DFT results

We ran r2SCAN + SOC + Boltzmann transport with a constant mean free path on Ta4N5 (space group I4/m) (r2SCAN structure) (remark: the same calculation in r2SCAN missed its lab check; so anisotropic that a polycrystal's value can lie far from the mean) and found that its low-field ordinary Hall constant at 295 K for a field applied along the a direction (positive if hole-like) is -2.39 ×10⁻¹⁰ m³/C, its weak-field ordinary Hall constant at 295 K for a c-axis field (positive if hole-like) is -14.0 ×10⁻¹⁰ m³/C and its direction-averaged ordinary low-field Hall coefficient RH at 295 K (negative for electrons) is -6.25 ×10⁻¹⁰ m³/C. When antiperovskite Y3AlC (after r2SCAN structural relaxation) is calculated with r2SCAN + Boltzmann transport with a constant relaxation time (remark: this method missed its lab check on Hall coefficients for a constant mean free path; its Fermi surface is small, so slight doping could change this greatly), the normal Hall coefficient at 295 K (low field, negative for n-type conduction) is -270 ×10⁻¹⁰ m³/C. We ran HSE06 + Boltzmann transport with a constant mean free path on YAuAl (space group Pnma) (r2SCAN-relaxed structure, b < a < c) (remark: the same calculation in r2SCAN missed its lab check; a component's sign depends on the scattering that is assumed; so anisotropic that a polycrystal's value can lie far from the mean) and found that its low-field ordinary Hall constant at 295 K for a field applied along the a direction (positive if hole-like) is 5.45 ×10⁻¹⁰ m³/C, its initial slope dρ_H/dB of the ordinary Hall resistivity for B ∥ b at 295 K (negative if electron-like) is -2.92 ×10⁻¹⁰ m³/C, its weak-field ordinary Hall constant at 295 K for a c-axis field (positive if hole-like) is 2.44 ×10⁻¹⁰ m³/C and its direction-averaged ordinary low-field Hall coefficient RH at 295 K (negative for electrons) is 1.66 ×10⁻¹⁰ m³/C. We ran r2SCAN + Boltzmann transport with a constant mean free path on Pt2Si3 (space group P63/mmc) (r2SCAN structure) (remark: this method missed its lab check) and found that its low-field ordinary Hall constant at 295 K for a field applied along the a direction (positive if hole-like) is 2.39 ×10⁻¹⁰ m³/C, its weak-field ordinary Hall constant at 295 K for a c-axis field (positive if hole-like) is 0.290 ×10⁻¹⁰ m³/C and its direction-averaged ordinary low-field Hall coefficient RH at 295 K (negative for electrons) is 1.69 ×10⁻¹⁰ m³/C. We ran LAK + Boltzmann transport with a constant relaxation time on Hf3Ir5B2 (space group P4/mbm) (r2SCAN structure) (remark: the same calculation in r2SCAN missed its lab check on Hall coefficients for a constant mean free path; a component's sign depends on the scattering that is assumed; so anisotropic that a polycrystal's value can lie far from the mean; numerically unsure, as it hardly conducts in one direction) and found that its low-field ordinary Hall constant at 295 K for a field applied along the a direction (positive if hole-like) is 2.68 ×10⁻¹⁰ m³/C, its weak-field ordinary Hall constant at 295 K for a c-axis field (positive if hole-like) is -79.9 ×10⁻¹⁰ m³/C and its direction-averaged ordinary low-field Hall coefficient RH at 295 K (negative for electrons) is -24.9 ×10⁻¹⁰ m³/C. We ran LAK + Boltzmann transport with a constant relaxation time on half-Heusler ZrNiBi (after r2SCAN structural relaxation) (remark: the same calculation in r2SCAN missed its lab check on Hall coefficients for a constant mean free path) and found that its normal Hall coefficient at 295 K (low field, negative for n-type conduction) is -3.06 ×10⁻¹⁰ m³/C. When CaHgSn (space group P63mc) (after r2SCAN structural relaxation) is calculated with HSE06 + Boltzmann transport with a constant mean free path (remark: the same calculation in r2SCAN missed its lab check; a component's sign depends on the scattering that is assumed; so anisotropic that a polycrystal's value can lie far from the mean), the low-field ordinary Hall constant at 295 K for a field applied along the a direction (positive if hole-like) is -48.9 ×10⁻¹⁰ m³/C, the weak-field ordinary Hall constant at 295 K for a c-axis field (positive if hole-like) is -58.1 ×10⁻¹⁰ m³/C and the direction-averaged ordinary low-field Hall coefficient RH at 295 K (negative for electrons) is -52.0 ×10⁻¹⁰ m³/C. When Nb3Ru5B2 (space group P4/mbm) (after r2SCAN structural relaxation) is calculated with r2SCAN + Boltzmann transport with a constant mean free path (remark: this method missed its lab check; so anisotropic that a polycrystal's value can lie far from the mean), the low-field ordinary Hall constant at 295 K for a field applied along the a direction (positive if hole-like) is 6.07 ×10⁻¹⁰ m³/C, the weak-field ordinary Hall constant at 295 K for a c-axis field (positive if hole-like) is 72.3 ×10⁻¹⁰ m³/C and the direction-averaged ordinary low-field Hall coefficient RH at 295 K (negative for electrons) is 28.1 ×10⁻¹⁰ m³/C. We ran r2SCAN + Boltzmann transport with a constant mean free path on Ba3Ge2N2 (space group P21/m) (r2SCAN-relaxed structure, b < a < c) (remark: this method missed its lab check; without dispersion, so weakly bound layers or chains may lie too far apart; a component's sign depends on the scattering that is assumed; so anisotropic that a polycrystal's value can lie far from the mean; numerically unsure, as it hardly conducts in one direction) and found that its direction-averaged ordinary low-field Hall coefficient RH at 295 K (negative for electrons) is -6.31 ×10⁻¹⁰ m³/C. We ran r2SCAN + SOC + Boltzmann transport with a constant relaxation time on Ca3Ag2Al7 (space group R-3m) (after r2SCAN structural relaxation) (remark: the same calculation in r2SCAN missed its lab check on Hall coefficients for a constant mean free path; the mean Hall coefficient's sign depends on the scattering that is assumed) and found that its low-field ordinary Hall constant at 295 K for a field applied along the a direction (positive if hole-like) is -0.579 ×10⁻¹⁰ m³/C, its weak-field ordinary Hall constant at 295 K for a c-axis field (positive if hole-like) is 2.17 ×10⁻¹⁰ m³/C and its direction-averaged ordinary low-field Hall coefficient RH at 295 K (negative for electrons) is 0.337 ×10⁻¹⁰ m³/C. When B2 ruthenium monoaluminide is calculated with PBEsol + Boltzmann transport with electron-phonon scattering (remark: the same calculation in r2SCAN missed its lab check on Hall coefficients for a constant mean free path), the normal Hall coefficient at 295 K (low field, negative for n-type conduction) is 1.33 ×10⁻¹⁰ m³/C and the phonon-limited μH(295 K) is 21 cm2/V·s. When YCoIn5 (space group P4/mmm) (after r2SCAN structural relaxation) is calculated with r2SCAN + SOC + Boltzmann transport with a constant relaxation time (remark: the same calculation in r2SCAN missed its lab check on Hall coefficients for a constant mean free path), the low-field ordinary Hall constant at 295 K for a field applied along the a direction (positive if hole-like) is 2.03 ×10⁻¹⁰ m³/C, the weak-field ordinary Hall constant at 295 K for a c-axis field (positive if hole-like) is -3.69 ×10⁻¹⁰ m³/C and the direction-averaged ordinary low-field Hall coefficient RH at 295 K (negative for electrons) is 0.123 ×10⁻¹⁰ m³/C.